Computed values

Calculations on orthorhombic MnCr2VO8 (space group Cmmm) with r2SCAN+U yield an electrons per atom (filled shells, O 2p) of 4.9 and a band centre from the Fermi level (filled shells, O 2p) of -3.96 eV.
With DFT-r2SCAN, we obtain for trigonal Cs2EuF6 (space group P-3m1) a formation energy of -3.13 eV/atom.
With r2SCAN+rVV10, we obtain for triclinic C22H32N2O11 (space group P1) an electrons per atom (filled shells, N 2p) of 3.9 and a band centre from the valence band top (filled shells, N 2p) of -6.79 eV.
With r2SCAN+rVV10, we obtain for K3LiCe3S8 (space group R-3m) a band centre from the valence band top (filled shells, S 3p) of -1.46 eV.
With r2SCAN+U+rVV10, we obtain for triclinic Pb2WF8 (space group P-1) a hole density of states mass of 21 m_e, an effective density of valence states at 300 K of 2.4e+21 per cm³ and a distance to the next valence band of its spin of 0.04 eV.
Calculations on BaSrFe2O6 (space group P4/mmm) with r2SCAN+U yield a colour CIELAB (L*) of 58, a colour CIELAB (a*) of 2, a colour CIELAB (b*) of -12 and a colour CIELAB (C*) of 13.
Calculations on Cu3NiF6 (space group P-1) with r2SCAN+U yield a log moment slope with log volume of -0.02 and a hydrostatic bulk modulus of 23.9 GPa.
With DFT-r2SCAN, we obtain for orthorhombic V12NiSn3 (space group Pmmm) a resistivity times mean free path along worst axis of 35.7 ×10⁻¹⁶ Ω m².